Formula	Space group	Case	Functional	Remark	Result
Cd5ZnTe6	R3	Sb substituting for Te (site 3 of 4), 1 in 12	DFT-LDA	-	calculated energy gap between occupied and unoccupied states 0.000 eV
Ta3ZrC4	Pmmm	-	optB88-vdW	-	density of states within about 0.4 eV of the Fermi energy 0.321 states/eV per atom
CaMg5La2	I4/mmm	(100) surface, 5.0 Å film	DFT (r2SCAN)	-	mean nearest-neighbour (NN) spacing 3.148 angstrom; slab thickness d between the centres of the outermost atoms 4.503 angstrom; minimum distance between any two atoms 3.037 angstrom
ordered Sr0.375Ca0.625	Cmmm	point defect Hf_Ca (site 2 of 3), 1 in 20	optB88-vdW	doubtful: it includes the strain energy of another functional's geometry	energy of substitution 1.9 eV
ordered Mg0.375Cd0.25Zn0.375O	Pm	neutral point defect V_Mg (site 3 of 3), 32-atom cell	hybrid DFT (HSE06)	-	calculated widest gap in the density of states around EF 0.863 eV; calculated energy gap between occupied and unoccupied states 0.749 eV; net spin magnetic moment per cell 2 μ_B; largest local spin magnetic moment μ_spin 0.615 μ_B
HoCd2	P6/mmm	-	GAM	-	density of states within about 0.2 eV of the Fermi energy 4.199 states/eV per atom; average Fermi velocity 0.859 10⁵ m/s; degree of spin polarisation around EF -84.81 %; largest local spin magnetic moment μ_spin 3.326 μ_B
Au2PdCr	P4/mmm	-	DFT (PBEsol)	-	total magnetic moment per atom 1.0 μB/atom
GaRhRuZr	F-43m	(110)-oriented surface, 8.8 Å film	DFT (r2SCAN)	-	work function φ 4.1 eV
Ag2Cu3	P4/mmm	(110) surface, 7.9 Å film	WC	-	calculated band gap 0.0 eV
Sn2Ti2TaSe10	P3m1	point defect P_Se (site 9 of 10), 1 in 30	optB88-vdW	-	density of states within about 0.4 eV of the Fermi energy 0.396 states/eV per atom
ScRhCoSi2	I-4m2	neutral Si-on-Co antisite, 25-atom cell, from the pure elements	PET-OMat-S (machine-learned potential)	-	E_form 1.4 eV
Zn2BeMgTe4	P3m1	neutral point defect Be_Zn (site 1 of 2), 32-atom cell, from the pure elements	PET-OMAD-S (machine-learned potential)	-	E_form 0.2 eV
Cd3S2Se	P63mc	-	DFT (r2SCAN)	-	unit-cell parameter a 4.228 angstrom; unit-cell edge length c 20.66 angstrom
wolframite-type nickel molybdate	P2/c	point defect Te_Mo, 1 in 4	DFT (PBEsol)	not the ground state	net spin magnetic moment per cell 8 μ_B; largest local spin magnetic moment μ_spin 1.506 μ_B
W3TaS8	Imm2	neutral point defect V_W (site 2 of 2), 24-atom cell, from the pure elements	rVV10	-	E_form 4.5 eV
NiPdSb	F-43m	-	optB86b-vdW	-	density of states within about 0.4 eV of the Fermi energy 0.669 states/eV per atom
Sc3Ru2Pt	P-3m1	-	r2SCAN-L	-	density of states within about 0.4 eV of the Fermi energy 0.415 states/eV per atom
Ca3PBr3	Pm-3m	point defect Cu_Ca, 4.76% Cu	DSH	-	calculated widest gap in the density of states around EF 1.732 eV; calculated energy gap between occupied and unoccupied states 1.605 eV; net spin magnetic moment per cell 1 μ_B; largest local spin magnetic moment μ_spin 0.634 μ_B
Y2NBi	P4/nmm	(100)-oriented surface, 6.8 Å film	DFT (r2SCAN)	-	density of states within about 0.2 eV of the Fermi energy 0.156 states/eV per atom
Ti2WSiC4	P3m1	(11-20)-oriented surface, 8.1 Å film	r2SCAN+rVV10+SOC	-	density of states within about 0.2 eV of the Fermi energy 0.385 states/eV per atom
AlZnTi3	C2/c	point defect In_Al, 1 in 6	hybrid DFT (HSE06)	-	density of states within about 0.4 eV of the Fermi energy 0.631 states/eV per atom
Y5CuGa4	P4/mmm	(101) surface, 6.8 Å film	hybrid DFT (HSE06)	-	density of states within about 0.2 eV of the Fermi energy 0.526 states/eV per atom
IrAsTe	P213	Sb substituting for As, 1 in 8	hybrid DFT (HSE06)	doubtful: it includes the strain energy of another functional's geometry	energy of substitution 0.4 eV
L12 Cu3Pd	-	point defect Re_Pd, 1 in 8	DFT (r2SCAN)	-	energy of substitution 2.6 eV
NiCo2Ru	P4/mmm	point defect Au_Ru, 12.5% Au	r2SCAN+rVV10	-	density of states within about 0.4 eV of the Fermi energy 0.885 states/eV per atom; degree of spin polarisation around EF -34.50 %; net spin magnetic moment per cell 46.72 μ_B; largest local spin magnetic moment μ_spin 2.059 μ_B
Ga2Se2Te	I4_1md	point defect Zn_Ga, 1 in 16	DFT (r2SCAN)	doubtful: the moment doesn't fit the electron count, so bands are partly filled on this k-mesh	net spin magnetic moment per cell 0.532 μ_B; largest local spin magnetic moment μ_spin 0.157 μ_B
InPt2Sc	-	(110) film, about 7 Å thick, with Al for the outermost In	hybrid DFT (HSE06)	doubtful	density of states within about 0.2 eV of the Fermi energy 0.297 states/eV per atom
VGe2 (vanadium digermanide)	P6_222	-	hybrid DFT (HSE06)	-	density of states within about 0.4 eV of the Fermi energy 0.360 states/eV per atom; modulus of rigidity (Hill average) 122.5 GPa; Hill-averaged Young's modulus 292.6 GPa; elastic constant C11 302.1 GPa; elastic constant C12 71.35 GPa; elastic constant C13 75.61 GPa
Mg2MnI3Br3	P1	-	hybrid DFT (HSE06)	-	calculated band gap 4.0 eV
Al2InP2Sb	Imm2	(100)-oriented surface, 12.3 Å film	hybrid DFT (HSE06)	-	calculated band gap 1.3 eV
ZnSc2N	Cmcm	-	MACE-MPA-0 (machine-learned potential)	-	frequency of the lowest Γ-point optical mode (negative values denote imaginary frequencies) 85.96 cm⁻¹
CdSr2As2	Cmc2_1	(100)-oriented surface, 8.8 Å film	DFT-LDA	-	electron affinity (EA) 3.1 eV